{"formula": "RuIr₃(11-20) surface", "sg": "R-3m, #166", "case": "thickness t = 8.1 Å", "xc": "optB86b-vdW", "DOS within ~0.2 eV of E_F [states/eV per atom]": 1.282}
{"formula": "LiB6C", "sg": "Amm2", "case": "Be substituting for Li, 1 in 8", "xc": "r²SCAN+D3(BJ)-ATM", "ΔE_sub [eV]": 2.64}
{"formula": "Ge₃C₂", "sg": "I-4m2, #119", "case": "neutral Ge vacancy (V_Ge) (site 4 of 4), 50-atom supercell", "xc": "r²SCAN+SOC", "DOS within ~0.4 eV of E_F [states/eV per atom]": 0.002}
{"formula": "SrAuZn", "sg": "Pnma", "xc": "r²SCAN", "DOS within ~0.4 eV of E_F [states/eV per atom]": 0.551}
{"formula": "NpS₂(0 0 1) surface", "sg": "P4/nmm, #129", "case": "thickness t = 14.9 Å", "xc": "LDA", "net magnetization [μB per atom]": 1.16}
{"formula": "AcTlSe₂", "sg": "R-3m, #166", "xc": "MACE-MPA-0 (machine-learned potential)", "remark": "without LO-TO splitting", "highest optical phonon frequency at Γ [cm-1]": 133}
{"formula": "Fe3Si", "sg": "P63/mmc", "case": "In substituting for Si, 25% In", "xc": "MVS", "DOS within ~0.4 eV of E_F [states/eV per atom]": 0.601, "spin polarization near E_F [%]": -40.52, "total spin moment per cell [μ_B]": 30.27, "maximum local spin moment [μ_B]": 2.635}
{"formula": "V₄AgTe₈(0 0 1) surface", "sg": "F-43m, #216", "case": "thickness t = 5.4 Å", "xc": "r²SCAN", "surface energy γ [J/m²]": 0.32}
{"formula": "TaNb3Mo", "sg": "P-1", "case": "V substituting for Ta, 1 in 6", "xc": "r²SCAN+SOC", "DOS within ~0.4 eV of E_F [states/eV per atom]": 1.081}
{"formula": "Nb₄Pt", "sg": "Fmmm, #69", "case": "neutral Pt on the Nb site (Pt_Nb) (next to 10 Nb and 4 Pt), 35-atom simulation cell, Nb-rich chemical potentials", "xc": "r²SCAN", "formation energy [eV]": 0.50}
{"formula": "Hf3ZrBi2As2", "sg": "P3m1", "case": "(11-20) surface, 5.9 Å film", "xc": "r²SCAN", "DOS within ~0.2 eV of E_F [states/eV per atom]": 0.382}
{"formula": "ordered Mg₀.₅Zn₀.₅Ag(1 1 0) surface", "sg": "Fm-3m, #225", "case": "thickness t = 9.0 Å", "xc": "r²SCAN+SOC", "calculated energy gap [eV]": 0.00}